Calculated properties

tetragonal Zr2PdGe2 (zirconium palladium germanide) [No. 127] by r²SCAN -> real part ε1 of the complex permittivity for 633 nm light 5.4, imaginary dielectric function ε2(633 nm) 17
tetragonal Ca5Pd4Pt intermetallic [No. 123] by r²SCAN -> real part ε1 of the complex permittivity for 633 nm light -13, imaginary dielectric function ε2(633 nm) 8.8